{"compound": "hexagonal PbZnS₂", "space_group": "P6̄m2", "method": "rev-vdW-DF2", "volume per atom [Å^3/atom]": 28.3}